Computed values

| crystal | symmetry | system | functional | remark | formation energy E_f [eV] |
|---|---|---|---|---|---|
| In2GaAs3 | No. 8 | neutral vacant As site (VAs) (site 1 of 6), 36-atom cell, from the pure elements | vdW-DF | doubtful: it includes the strain energy of another functional's geometry | 1.74 |
| Li3BS3 | Pnma | neutral S vacancy (site 1 of 2), 28-atom cell, from the pure elements | r2SCAN+D3(BJ) | doubtful: it includes the strain energy of another functional's geometry | 4.31 |
| RuCoAl4 | No. 166 | neutral Co-on-Al antisite (CoAl) (10-fold site), 24-atom cell, from the pure elements | DFT-r2SCAN | doubtful: it includes the strain energy of another functional's geometry | 1.09 |
| ordered Ge1.5Si1.5N4 | No. 174 | neutral N-on-Si antisite (NSi), 28-atom cell, from the pure elements | PET-OMat-S (machine-learned potential) | - | 9.65 |
| alpha-germanium telluride | No. 160 | neutral vacant Ge site (VGe), 32-atom cell, Te-rich | SCAN | doubtful: it includes the strain energy of another functional's geometry | 0.72 |
| ordered Ga0.5Al0.5Sb | No. 6 | neutral vacant Ga site (VGa) (site 1 of 3), 24-atom cell, from the pure elements | PET-MAD-S 1.6+D3(BJ) (machine-learned potential) | - | 2.58 |
| SrIrP | P213 | neutral P vacancy, 24-atom cell, from the pure elements | r2SCAN+rVV10 | doubtful: it includes the strain energy of another functional's geometry | 4.74 |
| BaSrTi2O6 | Amm2 | neutral O interstitial, 30-atom cell, from the pure elements | optB88-vdW | doubtful: it includes the strain energy of another functional's geometry | 1.24 |
| ordered HfS0.5SeTe0.5 | No. 156 | neutral Hf self-interstitial (Hf_i), under +1.2% of biaxial strain in the (0001) plane (on the ordered crystal's own axes), 24-atom cell, from the pure elements | DFT-PBE | doubtful: it includes the strain energy of another functional's geometry | -0.64 |
| Hf3ZrO8 | P1 | neutral Hf vacancy (site 1 of 3), 24-atom cell, from the pure elements | MACE-MPA-0 (machine-learned potential) | - | 15.85 |
| alumina | No. 160 | neutral vacant O site (VO) (site 2 of 3), 35-atom cell, O-rich | DFT (LDA) | doubtful: it includes the strain energy of another functional's geometry | 7.18 |
| GaBP2 | R3m | neutral Cu interstitial, under +1.6% of biaxial strain in the (0001) plane ({111} on the underlying cubic axes), 28-atom cell, from the pure elements | DFT (LDA) | doubtful: it includes the strain energy of another functional's geometry | 1.55 |
| rutile tin dioxide | No. 136 | neutral vacant Sn site (VSn), under +3% of biaxial strain in the (001) plane, 24-atom cell, O-rich | DFT-PBEsol | doubtful: it includes the strain energy of another functional's geometry | 6.87 |
| SnSi7 | Amm2 | neutral Si-on-Sn antisite, 32-atom cell, Sn-rich | PET-OMat-S (machine-learned potential) | - | -0.78 |
| ordered Mg0.5Zn0.5O | No. 46 | neutral vacant O site (VO) (next to 1 Mg and 3 Zn), 32-atom cell, from the pure elements | DFT-PBEsol | - | 4.33 |
| ZnSiN2 | P3m1 | neutral Zn interstitial, 36-atom cell, from the pure elements | DFT-PBEsol | doubtful: it includes the strain energy of another functional's geometry | 4.89 |
| ordered Hf0.5Zr0.5C | No. 166 | neutral vacant Hf site (VHf), 28-atom cell, from the pure elements | DFT-PBE | doubtful: it includes the strain energy of another functional's geometry | 9.30 |
| Al6PAs5 | P3m1 | neutral As vacancy (site 1 of 5), 36-atom cell, from the pure elements | PBEsol+D3(BJ) | doubtful: it includes the strain energy of another functional's geometry | 3.86 |
| ordered Al0.5Ga0.5N | No. 166 | neutral Al-on-Ga antisite (AlGa), 28-atom cell, from the pure elements | DFT-PBEsol | doubtful: it includes the strain energy of another functional's geometry | -2.34 |
| InSbTe3 | No. 160 | neutral Sb self-interstitial (Sb_i), 35-atom cell, from the pure elements | optB88-vdW | doubtful: it includes the strain energy of another functional's geometry | 2.82 |
| alpha-rhombohedral boron | - | neutral B self-interstitial (B_i), 48-atom cell, from the pure elements | rSCAN | doubtful: it includes the strain energy of another functional's geometry | 5.17 |
| ordered Si0.75Ge0.25O2 | No. 5 | neutral vacant Si site (VSi) (site 2 of 2), 48-atom cell, from the pure elements | DFT-PBEsol | - | 16.32 |
| CdZn6O7 | No. 12 | neutral vacant Zn site (VZn) (site 2 of 3), 42-atom cell, from the pure elements | DFT-r2SCAN | doubtful: it includes the strain energy of another functional's geometry | 4.63 |
| tantalum carbide | No. 139 | neutral vacant Ta site (VTa), under -1.6% of biaxial strain in the (001) plane, 32-atom cell, C-rich | DFT-PBEsol | doubtful: it includes the strain energy of another functional's geometry | 3.20 |
| NiSbTe4 | No. 10 | neutral H interstitial defect (H_i), 24-atom cell, from the pure elements | PET-OMat-S (machine-learned potential) | - | 0.58 |
| CdMg3O4 | Pm | neutral Cd vacancy, 32-atom cell, from the pure elements | DFT-PBEsol | - | 5.09 |
| Fe2Co2PtNi | No. 99 | neutral vacant Ni site (VNi), 24-atom cell, from the pure elements | MACE-MPA-0 (machine-learned potential) | - | 1.03 |
| MnGa4 | No. 229 | neutral Ga-on-Mn antisite (GaMn), 30-atom cell, Mn-rich | optB88-vdW | doubtful: it includes the strain energy of another functional's geometry | 3.75 |
| PbSnS2 | No. 38 | neutral Sn-on-S antisite (SnS) (5-fold site), 24-atom cell, from the pure elements | vdW-DF-cx | doubtful: it includes the strain energy of another functional's geometry | 2.49 |
| Ga5AlN6 | No. 8 | neutral Cu interstitial defect (Cu_i), 36-atom cell, from the pure elements | DFT-PBE | - | 5.69 |
| Ta2NbSi6 | No. 21 | neutral vacant Nb site (VNb), 36-atom cell, from the pure elements | r2SCAN+rVV10 | doubtful: it includes the strain energy of another functional's geometry | 4.18 |
| ordered Zr0.75Hf0.25O2 | No. 115 | neutral vacant O site (VO) (site 1 of 4), 48-atom cell, from the pure elements | MACE-MPA-0 (machine-learned potential) | - | 4.74 |